vdW-DF predicts that Bi5As4Te in Immm, orthorhombic has a density of states within about 0.2 eV of the Fermi energy of 0.371 states/eV per atom.
HSE06 predicts that GaBPAs in R3m (+2.4% biaxial strain in the (0001) plane, other dimensions held) has a softest optical mode frequency at q = 0 (negative if unstable) of 107.3 cm-1.